First-principles data

r2SCAN predicts that lithium calcium aluminium fluoride (LiCaAlF6) (P-31c) has a me* (DOS) of 0.59 m_e, a conduction-band effective DOS at 300 K of 1.1e+19 per cm³, a CB1–CB2 separation of 1.25 eV, a valence-band hole effective mass of 23 m_e, a hole DOS effective mass of 36 m_e and an effective density of states in the valence band at 300 K of 5.5e+21 per cm³.
r2SCAN shifted to the HSE06 gap with spin–orbit coupling predicts that Bi3 K3 S8 Zr1 (R-3m) has a calculated absorption onset energy minus bandgap of 0.43 eV, a photon energy at which the direct absorption coefficient reaches 10 μm⁻¹ of 2.42 eV, a direct absorption coefficient at 589 nm of 0.00 per μm and an ideal solar cell efficiency for a 0.5 μm thick absorber with direct absorption only of 12.1 %.